Simulation summary

Compound & Space group & Case & Functional & Lowest optical phonon at the zone centre (negative if imaginary) [cm⁻¹] \\
\hline
Cu₂HgSnSe₂Te₂ & Fmm2 & ε_[010] = -1%, uniaxial & DFT-PBEsol & 34.07 \\